compound & symmetry & system & functional & remark & absorption onset (α = 1 μm⁻¹) [eV] \\
\hline
tetragonal spinel zinc manganite & - & - & an independent-particle absorption spectrum (r2SCAN, shifted to HSE06's gap) & by direct transitions alone, 0.09 eV above the indirect gap & 3.09 \\
CaLu$_{2}$O$_{4}$ & Cmcm & gap: own, wavelength: 589, thickness: 500 & r2SCAN with independent particles and PBE0's gap, where absorption reaches 1 per μm & by direct transitions alone, 0.54 eV above the indirect gap & 6.07 \\
YHfF$_{7}$ & P2$_{1}$ & gap: own, wavelength: 589, thickness: 500 & r2SCAN with independent particles and r2SCAN0's gap, where absorption reaches 1 per μm & 0.38 eV above the gap & 10.87 \\
dolomite-type barium titanium borate & - & - & r2SCAN with independent particles and HSE06's gap, where absorption reaches 1 per μm & 0.35 eV above the gap & 4.69 \\
ZnAlAsS & R3m & gap: HSE06, wavelength: 589, thickness: 500 & r2SCAN+rVV10 with independent particles and HSE06's gap, where absorption reaches 1 per μm & 0.60 eV above the gap & 2.89 \\
BaLi2GeTe4 & I-42m, No. 121 & - & r2SCAN with independent particles and HSE06's gap, where absorption reaches 1 per μm & 1.21 eV above the gap & 2.16 \\
Sb3AsTe6 & R3m & - & r2SCAN+D4 with independent particles and HSE06's gap, where absorption reaches 1 per μm & by direct transitions alone, 0.08 eV above the indirect gap & 0.53 \\
Bi3AsTe6 & R3m & - & r2SCAN with independent particles and HSE06's gap, where absorption reaches 1 per μm & by direct transitions alone, 0.18 eV above the indirect gap & 0.96 \\